First-principles data

Calculations on the reaction O-H* + (O)2WCl3* → (O)3WCl2* + HCl (later ligand exchange; following O-H* + WCl5 → O-WCl4* + HCl and then O-H* + O-WCl4* → (O)2WCl3* + HCl; the grafted W is bonded to two O of the surface) on amorphous SiO2 surface bearing 4.1 OH groups per nm² (1.45 nm² simulation cell) with transition-state theory on HSE06-D3(BJ)//r²SCAN+rVV10 (remark: r2SCAN+rVV10 missed its lab check on barriers; may be largely strain; one patch of a glass that a learned potential made) yield a log10(k/s⁻¹) at 100 °C of -3.7, a log10(k/s⁻¹) at 200 °C of -0.3, a log10(k/s⁻¹) at 300 °C of 1.9 and a log10(k/s⁻¹) at 400 °C of 3.4.
With r²SCAN-D4/SMD//B3LYP-D4, we obtain for the aqueous reaction between the HF2⁻ anion and SiF3-H that breaks the Si–H bond (with 3 extra explicit water molecules and 1 M etchant, via an associative route other than the lowest route identified) (remark: this method missed its lab check; rough, as a constrained structure stands in for a saddle) a Gibbs free energy barrier at 25 °C (largest rise from the reactants or any preceding minimum) of 26.4 kJ/mol.
Calculations on P21/c ZrO2 co-doped with 6.25% La and 3.12% Si on the cation sublattice, charge-compensated by vacancies on 1.56% of O sites (unstressed, disorder represented by a single Zr29La2SiO63 quasirandom cell) with r2SCAN (remark: not checked against measurements) yield a mean high-frequency relative permittivity of 4.71.
Calculations on an In atom (bonded to 5 O at 2.10 to 2.22 Å) in amorphous In-Ga-Zn oxide (In:Ga:Zn = 4:1:1) (defect-free, quenched sample 4) with r2SCAN (remark: such values missed their lab check, which had only other elements; a learned potential made the glass) yield an indium-115 quadrupolar coupling C_Q of 331 MHz and an asymmetry ηQ of the quadrupole coupling tensor of 0.07.
Calculations on a surface N atom (bonded to Si, and to W of the adsorbate; 0.1 Å below the adsorbate-free surface's top heavy atom) beside reacted WF6 (split into F4W (on N and Si) and 2 × F (on Si)) on bare β-Si3N4(0001) (coverage 0.67 per nm²) with HSE06 ΔSCF on r²SCAN+rVV10 geometries (remark: its lab check passed, but had no case like this; the surface is metastable, as it has a lower form; other products may be lower; less sure, as electrons probably drifted into a level that the hole pulls down) yield a N 1s core-level binding energy (CLBE, from the surface's pre-adsorption vacuum level, aligned to one measured peak) of 404.67 eV and a N 1s core-level shift with respect to the substrate line of 2.01 eV.
Calculations on an O atom (neighbours Ga at 1.83 Å (which has 3 O), Zn at 1.91 Å (5 O), Zn at 1.97 Å (4 O); 3.34 Å from the defect) at an O vacancy (charge +1; the missing O was bonded to 3 Ga; nearest metals Ga at 1.8 Å, Ga at 1.9 Å, Ga at 2.5 Å, Zn at 3.1 Å and Ga at 3.4 Å) in amorphous Ga-Zn oxide (Ga:Zn = 5:1) with LAK on r²SCAN geometries (remark: a learned potential made the glass; this form is never the stable one in HSE06) yield a s-projected atomic spin population (PAW sphere) of 0.005 electrons and a p-electron spin moment of the atom within its PAW sphere of 0.061 electrons.
Calculations on the aqueous cleavage of the Hf-O bond of Hf(OH)2F-OHf(OH)3 (a cluster model of HfO2) by water (3 further explicit waters, in pure water, hydrolysis) with LC-ωPBE-D3(BJ)/SMD//B3LYP-D4 (remark: this method missed its lab check; the change with temperature is unreliable; the metal has fewer neighbors than in many solids, so may react far more easily than its film; the metal may hold too few waters; ωB97M-V's barriers on metals are below measured ones; forms with a further bridge, which can be much lower, were left out) yield a log10(k_Eyring/s⁻¹) per bond at 80 °C in pure water of 4.0 and a log10(k_Eyring/s⁻¹) per bond at 160 °C in pure water of 5.5.
Calculations on butanoic acid adsorbed on clean TiN(100) (1.16 nm² periodic slab model) with r²SCAN+rVV10 yield a change in the cell's dipole moment on adsorption (positive if its positive end points outward) of 0.26 e Å, a ΔΦ of -0.43 eV, a ΔE_ZPE of adsorption of -0.02 eV and an entropy change on adsorption (harmonic approximation, 250 °C, 1 bar) of -189 J/(mol K).
Calculations on the complex formed by a Ge substitutional and a Zn substitutional in diamond cubic Si (charge 0, spin 1, about Cs symmetry, nucleus: Si with 4 Si at 2.36 to 2.37 Å, 6.68 Å from the atom with the most spin, mean of 2 alike) with DD-PBE0 on HSE06 geometries (remark: the ground state is unsure; the isotropic part lacks core polarization) yield a ²⁹Si isotropic hyperfine coupling constant of -4.78 MHz and an anisotropic ²⁹Si hyperfine constant b (A∥ = a + 2b) of -2.17 MHz.
Calculations on the reaction Si3H8* + I* → SiH3SiH2SiH2* + HI* on Si-terminated ZrSi2(021) (axes c < a < b) with r²SCAN+rVV10//rev-vdW-DF2 (remark: not checked against measurements; a pose with a barely broken bond is lower) yield a reaction energy with each species adsorbed separately of 0.58 eV.
With LC-ωPBE-D3(BJ)/SMD//B3LYP-D4, we obtain for Si–H oxidation in SiH(SiH3)2–H (Si cluster model) by Br2(aq) (extra explicit H2O: 3, etchant: 1 mol/L, mechanism: one-step oxidation) (remark: this method missed its lab check; the change with temperature is unreliable; rough, as its top isn't a saddle) a lg(k/s⁻¹) per bond from Eyring theory at 80 °C and c(etchant) = 1 mol/L of 5.4.
With ωB97X-D3(BJ), we obtain for gaseous CoCp(CO)2⁺ (doublet, cation of: dicarbonyl(cyclopentadienyl)cobalt) a Hirshfeld charge q(Co) of 0.20 e, a net Hirshfeld charge on the C₅H₅ ligand of 0.41 e, a charge per CO ligand (Hirshfeld) of 0.20 e, a Hirshfeld ρs(Co) of 0.98, a Hirshfeld spin on Cp of 0.00 and a Hirshfeld spin population ρs of each carbonyl of 0.01.